DFT results

formula  space group  functional  result
monoclinic potassium silver beryllium fluoride (KAgBeF5)  C2/c  DFT-r2SCAN  average silver spin moment with its induced spin polarisation included 1 μB
monoclinic C18H14ClNO3  P21  r²SCAN+rVV10  volume 9.7 Å³ per atom
orthorhombic barium nickel zirconium nitride (BaNiZr2N4)  Cmcm  DFT-r2SCAN  zz component of the Ba electric-field-gradient tensor in its principal axis system 13.4 ×10²¹ V/m²; Ba-site field-gradient asymmetry parameter 0.68; magnitude of CQ(Ba) 76.5 MHz; highest Ba NQR frequency 41.1 MHz; zz component of the Ni electric-field-gradient tensor in its principal axis system -2.66 ×10²¹ V/m²; Ni-site field-gradient asymmetry parameter 0.52
rhombohedral Sr3Rh7Zn2 intermetallic  R-3m  DFT-r2SCAN  ⟨q_Bader⟩(Sr) 1.32 e; ⟨q_Bader⟩(Rh) -0.63 e; ⟨q_Bader⟩(Zn) 0.24 e
monoclinic CeCoGa intermetallic  C2/m  DFT-r2SCAN  single-crystal elastic constant C11 117 GPa; single-crystal elastic constant C12 61.4 GPa; single-crystal elastic constant C13 58.4 GPa; single-crystal elastic constant C22 164 GPa; single-crystal elastic constant C23 54.7 GPa; single-crystal elastic constant C33 209 GPa
tetragonal La4GeAs2  I-42d  r²SCAN+rVV10  rigidity modulus 30.3 GPa; elastic modulus (E) 78.4 GPa; Poisson's ratio (μ) 0.29; theoretical density 6.57 g/cm^3; bulk modulus −V(∂P/∂V) 63.3 GPa; elastic anisotropy (universal index) 0.12
Cu2Au4Ga  I4/mmm  DFT-r2SCAN  E_form -0.06 eV/atom
ZrRhPt6  P4/mmm  DFT-r2SCAN  occupation n_4d per Zr atom 2.9; EF-referenced center of mass of the occupied Zr 4d partial DOS -3.76 eV; occupation n_4d per Rh atom 8.2; EF-referenced center of mass of the occupied Rh 4d partial DOS -2.37 eV; occupation n_5d per Pt atom 8.9; EF-referenced center of mass of the occupied Pt 5d partial DOS -3.55 eV
Sr3FeGe2O9  P-3m1  r²SCAN+U  wavelength of the reflectance dip 700 nm; reflectivity at the bottom of the spectral dip 6 %
orthorhombic yttrium gallium sulfide (Y3GaS2)  Immm  DFT-r2SCAN  interband ε2 at 3 eV 7.6; interband ε2 at 5 eV 6.0
monoclinic CsReO2Cl4  P21/c  DFT-r2SCAN  occupation n_5p per Cs atom 6.0; occupied Cs 5p band centre relative to the VBM -5.88 eV; occupation n_5d per Re atom 4.1; occupied Re 5d band centre relative to the VBM -4.95 eV; occupation n_2p per O atom 4.4; occupied O 2p band centre relative to the VBM -3.58 eV
orthorhombic MnRu4Al3 intermetallic  Pmmm  DFT-r2SCAN  avg. Bader vol. (Mn) 9.8 Å^3; avg. Bader vol. (Ru) 20.3 Å^3; avg. Bader vol. (Al) 5.1 Å^3